Calculated properties

SnPt2O6 (space group C2/m), atomically thin sheet, 2L by rVV10 -> direction-averaged hole mass m_h (harmonic mean) 2.110 m_e
Cd5ZnSe3Te3 (space group P3m1), neutral Te vacancy (V_{Te}) (site 1 of 3), 36-atom cell, chemical potentials of the pure elements by DFT (LDA) (remark: doubtful: it includes the strain energy of another functional's geometry) -> defect formation energy 2.86 eV
Pt3In8Ga (space group Pm-3m), Co substituting for Pt, 1 in 6 by DFT-PBEsol -> electronic DOS in a window of about ±0.4 eV centered on the Fermi energy 0.408 states/eV per atom
TiNb3C2N2 (space group I4/mmm), Sb replacing Nb (Sb_{Nb}) (next to 2 C and 4 N), site fraction 1/12 by DFT-PBEsol -> electronic DOS in a window of about ±0.4 eV centered on the Fermi energy 0.383 states/eV per atom
CaMgNi2In4 (space group Amm2), Ba replacing Ca (Ba_{Ca}), site fraction 1/4 by r²SCAN+rVV10 -> electronic DOS in a window of about ±0.4 eV centered on the Fermi energy 0.394 states/eV per atom
CdHg4S2Se3(100) surface (space group Imm2), 8.5 Å thick film by DFT-r2SCAN -> surface energy 0.23 J/m²
CaPb2O2Cl2 (space group C2/m) by DFT-HSE06 -> calculated min. direct gap 3.530 eV
PtGaS(100) surface (space group P21), 11.0 Å thick film by DFT-PBEsol -> valence band maximum below the vacuum level 5.11 eV
BaSc2Pt2 (space group I4/mmm), Ti replacing Sc (Ti_{Sc}), site fraction 1/10 by DFT-r2SCAN -> substitutional energy 0.84 eV
Y4Co4Ga (space group C2/m), neutral Co vacancy (V_{Co}) (10-fold site), 27-atom simulation cell by DFT-PBEsol -> average outward displacement of the defect's nearest neighbors 0.039 Å, displacement d_max of the most displaced host atom 0.199 Å
Zr2ZnSi(010) surface (space group Amm2), 7.6 Å thick film by r²SCAN+D3(BJ) -> electronic DOS in a window of about ±0.2 eV centered on the Fermi energy 0.711 states/eV per atom
MnCoTe2 (space group P-4m2) by rVV10 (remark: doubtful) -> electronic DOS in a window of about ±0.2 eV centered on the Fermi energy 0.819 states/eV per atom, average Fermi velocity 2.250 10⁵ m/s, degree of spin polarisation around E_F 24.70 %, Voigt–Reuss–Hill shear modulus 15.55 GPa, Hill-averaged Young's modulus 34.90 GPa, C11 38.13 GPa
Sn3TeSe3 (space group P21/m), neutral Se antisite on the Te site (Se_{Te}), 28-atom cell, chemical potentials of the pure elements by BEEF-vdW (remark: doubtful: it includes the strain energy of another functional's geometry) -> defect formation energy -0.45 eV
Mg3BN3 (space group P63/mmc), Ge substituting for B, 25% Ge by DFT-PBEsol -> total magnetic moment per cell 0.959 μB, maximum local spin moment 0.182 μB
Np2Pd2In (space group P4/mbm) by BEEF-vdW (remark: not the ground state; doubtful: the cells may be in different spin or electronic states, so their differences needn't come from the stated change) -> electronic DOS in a window of about ±0.4 eV centered on the Fermi energy 2.313 states/eV per atom, degree of spin polarisation around E_F 74.04 %
Cu2HgSiSeTe3 (space group Cm), (010) surface, 8.5 Å film by DFT-HSE06 (remark: doubtful: the cells may differ in a second way, such as a distortion that only some of them made, so their differences needn't come from the stated change) -> calculated bandgap 1.61 eV
CsCuZnSe2 (space group Cmme), neutral Se-on-Cu antisite, 30-atom cell by DFT-HSE06 (remark: doubtful: a hybrid seldom loses a moment, so this one has probably kept a false state from its start) -> calculated widest gap in the density of states around E_F 2.470 eV, calculated highest occupied to lowest unoccupied eigenvalue gap 0.000 eV, total magnetic moment per cell 0.000 μB, maximum local spin moment 0.000 μB
Ge5Si7 (space group Pm), neutral Si vacancy (V_{Si}) (site 6 of 7), 24-atom supercell, Si-rich conditions by PET-OMat-S (machine-learned potential) -> defect formation energy 2.41 eV
TiPd9Te2 (space group P4/mmm), neutral Te vacancy (V_{Te}), 24-atom cell, chemical potentials of the pure elements by optB88-vdW (remark: doubtful: it includes the strain energy of another functional's geometry) -> defect formation energy 1.32 eV
Ta2VO6 (space group P42/mnm), Te replacing Ta (Te_{Ta}), 12.5% Te doping by DFT-r2SCAN (remark: not the ground state) -> calculated widest gap in the density of states around E_F 0.409 eV, calculated highest occupied to lowest unoccupied eigenvalue gap 0.000 eV
TiTa2Ru4Al(110) surface (space group P4/mmm), 8.7 Å thick film by DFT-PBEsol -> calculated bandgap 0.00 eV
Rb2SnZn2Te4(010) surface (space group C2/m), 4.4 Å thick film by DFT-HSE06 -> valence band maximum below the vacuum level 4.74 eV
PbO2(001) surface (space group Pnnm), 8.5 Å thick film by SCAN+rVV10 (remark: doubtful: it includes the strain energy of another functional's geometry) -> surface energy 1.50 J/m²
BaCa3Pd (space group I4mm), neutral Ca antisite on the Ba site (Ca_{Ba}), 25-atom cell, chemical potentials of the pure elements by r²SCAN+D3(BJ)-ATM -> defect formation energy -0.03 eV
Sn4Ge3 (space group P1), neutral Ge vacancy (site 5 of 6), 28-atom cell by DFT-r2SCAN -> electronic DOS in a window of about ±0.4 eV centered on the Fermi energy 0.246 states/eV per atom
BaSrCuGe(11-20) surface (space group R3m), 8.6 Å thick film by DFT-r2SCAN -> surface energy 0.60 J/m²
W3Ag (space group Pm-3m), neutral W vacancy (V_{W}), 32-atom supercell, W-rich conditions by OFR2 (remark: doubtful: it includes the strain energy of another functional's geometry) -> defect formation energy 2.35 eV
Au6Cu3Ga2 (space group P-1) by TM -> electronic DOS in a window of about ±0.4 eV centered on the Fermi energy 0.290 states/eV per atom
CeSiO4(110) surface (space group I41/amd), 4.9 Å thick film by DFT-r2SCAN -> surface energy 1.05 J/m²
Zr8In2C3N3 (space group P-3m1), neutral Zr antisite on the In site (Zr_{In}), 48-atom cell, chemical potentials of the pure elements by vdW-DF-cx (remark: doubtful: it includes the strain energy of another functional's geometry) -> defect formation energy 1.47 eV
TiIrAu, slab model of the (100) surface, ~13 Å thick, indexed on the ordered crystal's axes by DFT-r2SCAN -> workfunction 4.74 eV
LiFeTi2O6 (space group R3), Na replacing Li (Na_{Li}), site fraction 1/4 by DFT-r2SCAN (remark: not the ground state) -> unit-cell edge length a 5.059 Å, unit-cell parameter c 13.82 Å, average bond length at the dopant site (6 nearest neighbors) 2.255 Å, atomic volume change ΔΩ/Ω_0 1.605 %